{"formula": "CoAl2", "sg": "I4/mmm, #139", "xc": "hybrid DFT (HSE06)", "remark": "doubtful: differences from other cells or methods may come from unequal k-meshes, smearings or other settings", "elastic stiffness coefficient c11 [GPa]": 137.6, "elastic stiffness coefficient c12 [GPa]": 225.1, "elastic stiffness coefficient c13 [GPa]": 121.1, "elastic stiffness coefficient c33 [GPa]": 222.1, "elastic stiffness coefficient c44 [GPa]": 156.8}
{"formula": "BaInAlF6", "sg": "P312, #149", "xc": "DFT (r2SCAN)", "remark": "doubtful: the cell is unstable against strain in DFT", "elastic stiffness coefficient c11 [GPa]": 47.53, "elastic stiffness coefficient c12 [GPa]": 84.45, "elastic stiffness coefficient c13 [GPa]": 16.44, "elastic stiffness coefficient c33 [GPa]": 19.84, "elastic stiffness coefficient c44 [GPa]": 4.60}
{"formula": "Al5N4As", "sg": "R-3m, #166", "xc": "PET-OMAD-S (machine-learned potential)", "elastic stiffness coefficient c11 [GPa]": 374.6, "elastic stiffness coefficient c12 [GPa]": 124.6, "elastic stiffness coefficient c13 [GPa]": 134.7, "elastic stiffness coefficient c33 [GPa]": 64.66, "elastic stiffness coefficient c44 [GPa]": 59.75}
{"formula": "In4Ga3N2As5", "sg": "R3m", "xc": "PET-OMat-S (machine-learned potential)", "elastic stiffness coefficient c11 [GPa]": 58.94, "elastic stiffness coefficient c12 [GPa]": 70.68, "elastic stiffness coefficient c13 [GPa]": 36.54, "elastic stiffness coefficient c33 [GPa]": 130.8, "elastic stiffness coefficient c44 [GPa]": 24.88}
{"formula": "LaLi3Al2", "sg": "P6/mmm, #191", "xc": "vdW-DF-cx", "remark": "doubtful: the cell is unstable against strain in DFT", "elastic stiffness coefficient c11 [GPa]": 16.60, "elastic stiffness coefficient c12 [GPa]": 80.20, "elastic stiffness coefficient c13 [GPa]": 14.00, "elastic stiffness coefficient c33 [GPa]": 70.14, "elastic stiffness coefficient c44 [GPa]": 28.21}
{"formula": "K2PuCl6", "sg": "P-3m1, #164", "xc": "PET-OMat-S (machine-learned potential)", "elastic stiffness coefficient c11 [GPa]": 22.96, "elastic stiffness coefficient c12 [GPa]": 8.49, "elastic stiffness coefficient c13 [GPa]": 4.06, "elastic stiffness coefficient c33 [GPa]": 15.33, "elastic stiffness coefficient c44 [GPa]": -4.10}
{"formula": "IrAg", "sg": "Pm-3m, #221", "xc": "hybrid DFT (HSE06)", "remark": "doubtful: the cell is unstable against strain in DFT", "elastic stiffness coefficient c11 [GPa]": 148.6, "elastic stiffness coefficient c12 [GPa]": 230.3, "elastic stiffness coefficient c44 [GPa]": 81.28}
{"formula": "Pb6HgSTe6", "sg": "R3m", "xc": "PET-OMAD-S (machine-learned potential)", "elastic stiffness coefficient c11 [GPa]": 46.55, "elastic stiffness coefficient c12 [GPa]": 47.44, "elastic stiffness coefficient c13 [GPa]": 36.34, "elastic stiffness coefficient c33 [GPa]": 56.14, "elastic stiffness coefficient c44 [GPa]": -2.17}